[r2SCAN+rVV10] α-cristobalite SiO2(101) with 4.9 single silanols per nm², band of the rock of CH3 bonded to Si (mixed with the antisymmetric Si-C stretch of CH3 bonded to Si; motion of the slab's own bonds; the 3rd highest in wavenumber of 3 such; 2 modes per cell) at the reacting site before the step O-SiMe3* + SiH2Cl2 → O-SiH2Cl* + SiMe3Cl (earlier: SiMe3(NMe2) binds at O-H and loses NMe2 as HNMe2), 1.6 nm² cell (remark: less sure, as it couples to atoms that were held): weight of the assigned motion in the band = 51 %